First-principles data

According to EAM (force field), Co2PdNi4 [R-3m, no. 166] has a Hill-averaged shear modulus G_H of 68.46 GPa, an E_VRH of 181.6 GPa, a single-crystal elastic constant C11 of 285.2 GPa, a single-crystal elastic constant C12 of 126.7 GPa, a single-crystal elastic constant C13 of 108.0 GPa and a single-crystal elastic constant C33 of 311.4 GPa. At the WC level, TaV5C6 [C2/m, no. 12] shows a near-Fermi-level density of states (DOS, window half-width ≈ 0.4 eV) of 0.555 states/eV per atom. According to rVV10, CaSb2F12 [C2, no. 5] has a cell volume per atom of 14.7 Å³/atom. According to r²SCAN+D3(BJ)-ATM, a neutral copper vacancy (VCu) in a sheet of CuI (36-atom cell) has a calculated largest gap near E_F of 2.695 eV and a calculated gap between the highest occupied and lowest unoccupied levels of 0.000 eV. At the r²SCAN level, Ni5Zn2As [I4/mmm, no. 139] shows a heat of formation of -0.17 eV atom⁻¹. At the r²SCAN+rVV10 level, K2MnI3Cl3 [Fmm2, no. 42] (remark: doubtful: it includes the strain energy of another functional's geometry) shows an energy of mixing ΔE_mix (reference states: K2MnCl6 and K2MnI6, both in space group Fm-3m) of 22.09 meV per atom. At the DFT-LDA level, the Ba2NH(11-20) surface [P-3m1, no. 164] (7.7 Å film) shows a conduction band minimum below the vacuum level of 1.08 eV. At the HSE03 level, the RuWO5(100) surface [Pmma, no. 51] (5.8 Å film) shows a near-Fermi-level density of states (DOS, window half-width ≈ 0.2 eV) of 0.497 states/eV per atom. According to r²SCAN, a neutral magnesium-on-palladium antisite defect (MgPd) in MgPtPdAg [Pmmm, no. 47] (32-atom cell) has a near-Fermi-level density of states (DOS, window half-width ≈ 0.4 eV) of 0.300 states/eV per atom. According to DFT-LDA, the SrPd2Al(010) surface [Pmmn, no. 59] (6.9 Å film) (remark: doubtful) has a near-Fermi-level density of states (DOS, window half-width ≈ 0.2 eV) of 0.332 states/eV per atom. At the PBEsol+D3(BJ) level, a neutral S interstitial in HgIn2S4 [I41/amd] (28-atom cell, from the pure elements) (remark: doubtful: it includes the strain energy of another functional's geometry) shows a defect formation energy of 0.81 eV. According to r²SCAN, a germanium-for-silicon substitution (GeSi) in Co2PdSi2 [P4/mbm, no. 127] (1 in 12) has an energy of substitution of 0.93 eV. At the r²SCAN level, a neutral oxygen vacancy (Vac_O) (site 2 of 2) in Ca2VO3 [Immm, no. 71] (36-atom cell) shows a total magnetization of the cell of 0.000 μB and a largest local spin magnetic moment μ_spin of 2.377 μB. At the r²SCAN+SOC level, a hafnium-for-titanium substitution (HfTi) in TiRuSi [Pnma, no. 62] (1 in 8) shows an energy of substitution of -0.20 eV. According to r²SCAN+SOC, a (11-20) film of Y2C (about 7 Å thick, with Sc for the outermost Y) has a near-Fermi-level density of states (DOS, window half-width ≈ 0.2 eV) of 0.960 states/eV per atom. According to r²SCAN, a gallium-for-zinc substitution (GaZn) (site 1 of 3) in Cu6Zn3Sn3S8Se4 [Cm, no. 8] (1 in 6) has a cell parameter a of 7.815 Å, a lattice parameter b of 7.812 Å, a lattice constant c of 16.96 Å, a mean dopant-site bond length (CN = 4) of 2.335 Å and a change in cell volume per atom of 0.632 %.